Calculations on C$_8$H$_{14}$F$_2$O$_5$ [P-1] with r2SCAN+rVV10 yield a bulk modulus of 16 GPa.
With r²SCAN, we obtain for CuMgSnS4 [Imma] a bulk modulus of 74 GPa.
Calculations on PdBa$_6$P [C2/m] with r2SCAN+rVV10 yield a bulk modulus of 12 GPa.
Calculations on RhCr$_2$Te$_6$ [P-31m] with r2SCAN+rVV10 yield a bulk modulus of 42 GPa.